* N2Ti5(100) surface (C2/c, No. 15): r²SCAN electron work function 3.89 eV
* MoSe2(0001)/Bi2GeTe4(0001) junction: r²SCAN+rVV10 with HSE06 band edges valence band offset of MoSe2 with respect to Bi2GeTe4 -0.129 eV, conduction band offset of MoSe2 with respect to Bi2GeTe4 0.929 eV